Calculated properties

Crystal	Method	Calculated optical band gap Eg from the Tauc plot [eV]	n at 1550 nm
amorphous As0.29Te0.71	r²SCAN with HSE06's shift	0.801	4.175